Calculated properties

Within r2SCAN, Ge1 Nd1 Sc1 (No. 139) is found to have a formation energy of -0.84 eV atom⁻¹.
Within r2SCAN, Al1 Co4 Mn3 (No. 229) is found to have a shear modulus μ of 124 GPa and a tensile modulus of 309 GPa.
Within r2SCAN, Ba2 O4 Th1 (No. 61) is found to have a mass density of 6.77 g/cc, an energy relative to competing phases of 28 meV atom⁻¹ and a cohesive energy per atom of 6.43 eV atom⁻¹.
Within r2SCAN, H1 Sc1 Sn1 (No. 187) is found to have a total magnetic moment per atom of 0.00 μB/atom.
A neutral Ga vacancy in GaAl3Sb4 (P-43m) (Ga-rich) was studied in r²SCAN+rVV10, where its energy of formation equals 2.93 eV.
Ca1 Cu3 Ga2 (11-21) (No. 191) was studied in r²SCAN+rVV10, where its surface energy γ equals 1.25 J m-2.
Within RPBE, the (010) surface of SrCa2Ag (Cmcm) is found to have a DFT-RPBE adsorption energy E_ads of N of -1.23 eV.
Within r2SCAN, Ag1 In3 Sr2 (No. 8) is found to have a shear modulus μ of 24 GPa and a tensile modulus of 61 GPa.
Bi2Ga4O9 (Pbam) was studied in PBEsol, where its mass density equals 7.15 g/cc and its energy relative to competing phases equals -10 meV atom⁻¹.
Within r²SCAN+rVV10, W2NCl9 (P21/c) is found to have a shear modulus μ of 7 GPa and a tensile modulus of 18 GPa.
Si1 Sr2 Zn1 (No. 11) was studied in r2SCAN, where its mass density equals 3.78 g/cc, its energy relative to competing phases equals 30 meV atom⁻¹, its cohesive energy per atom equals 2.83 eV atom⁻¹ and its Fermi-level density of states equals 0.10 per eV per atom.
Ag on Zn's site in MgZnSi2As4 (I-4) was studied in the study of a defect (r²SCAN, along one configuration coordinate), where its defect luminescence FWHM at 300 K equals 0.18 eV.